Calculated properties

monoclinic PdPt3Ge2Si2 (space group Pm, #6), Ga replacing Ge (site 2 of 2), 12.5% Ga / WC / electronic density of states near the Fermi level (within about 0.4 eV) 0.252 states/eV per atom
ScNi2 (space group Fd-3m) / DFT-LDA / electronic density of states near the Fermi level (within about 0.4 eV) 0.783 states/eV per atom
NiAl2 (space group P-3m1), Cd substituting for Al, 12.5% Cd / WC / electronic density of states near the Fermi level (within about 0.4 eV) 0.449 states/eV per atom
hcp Al (space group P63/mmc), Bi substituting for Al, 1 in 48 / DFT (PBEsol) (remark: doubtful) / electronic density of states near the Fermi level (within about 0.4 eV) 0.393 states/eV per atom
orthorhombic ZrTa2HfSi4 (space group Pmm2, #25), neutral vacant Hf site, 32-atom cell / WC / electronic density of states near the Fermi level (within about 0.4 eV) 0.560 states/eV per atom
stage-1 LiC6 / r²SCAN+D3(BJ) / electronic density of states near the Fermi level (within about 0.4 eV) 0.149 states/eV per atom
β-manganese dioxide, neutral vacant O site, 24-atom cell / DFT-LDA / electronic density of states near the Fermi level (within about 0.4 eV) 0.324 states/eV per atom / net μ_spin per cell 0.099 Bohr magnetons / largest on-site spin moment 3.211 Bohr magnetons
monoclinic Ru2Y5 (space group C2/c, #15) / DFT (PBEsol) / electronic density of states near the Fermi level (within about 0.4 eV) 0.805 states/eV per atom
cubic Co7Ti4Ge6 (space group Im-3m, #229), Fe replacing Co (6-fold site), 1 in 14 / DFT (PBE) / electronic density of states near the Fermi level (within about 0.4 eV) 0.647 states/eV per atom
cubic Co4MoNb (space group F-43m, #216), Zr replacing Nb, 1 in 4 / DFT (PBEsol) / electronic density of states near the Fermi level (within about 0.4 eV) 1.643 states/eV per atom / spin polarisation of the electronic states near the Fermi level -0.47 % / net μ_spin per cell 0.402 Bohr magnetons / largest on-site spin moment 0.027 Bohr magnetons
trigonal Pt2HfSeTe5 (space group P3m1, #156), P replacing Te (site 4 of 5), 1 in 20 / PBE+D3(BJ) / electronic density of states near the Fermi level (within about 0.4 eV) 0.311 states/eV per atom
orthorhombic MoWO4 (space group Cmmm, #65) / DFT (PBE) / electronic density of states near the Fermi level (within about 0.4 eV) 0.333 states/eV per atom
tetragonal MoReO6 (space group P4mm, #99), F replacing O (next to 2 Re), 16.7% F / MS2 / electronic density of states near the Fermi level (within about 0.4 eV) 0.293 states/eV per atom
NbWS4 (space group P-6m2), Sb substituting for Nb, 1 in 4 / GFN1-xTB (tight binding) / electronic density of states near the Fermi level (within about 0.4 eV) 0.364 states/eV per atom
L21 AlRu2Nb / WC / electronic density of states near the Fermi level (within about 0.4 eV) 0.123 states/eV per atom
cubic Rh3Th (space group Pm-3m, #221), neutral antisite Th on the Rh sublattice, 32-atom cell / DFT (PBEsol) / electronic density of states near the Fermi level (within about 0.4 eV) 0.814 states/eV per atom